## SrAl2TiO6 (No. 155)
PBEsol results
calculated bandgap energy: 1.91 eV